First-principles data

## WSe2(0001) covered by Hf2S(0001)
r2SCAN+rVV10 with HSE06 band edges results
remark: this method failed a lab check: a barrier's change between two metals on one substrate
electron barrier: 0.52 eV
hole barrier: 0.90 eV

## NbN on BAs(110)
r2SCAN with HSE06 band edges results
remark: this method failed a lab check: a barrier's change between two contacts on one III–V crystal; this method failed a lab check: a barrier's change between two nitrides or other such compounds on Si or Ge
electron barrier: 1.54 eV
hole barrier: 0.22 eV

## film of NbIr3 on 6H-SiC(0001)
r2SCAN with HSE06 band edges results
remark: this method failed its lab check
electron barrier: 1.90 eV
hole barrier: 1.01 eV

## BiFeO3(11-20) covered by CoPt(001)
r2SCAN+rVV10 with HSE06 band edges results
remark: this method failed a lab check: a barrier's change between two metals on one substrate
electron barrier: 1.26 eV
hole barrier: 2.12 eV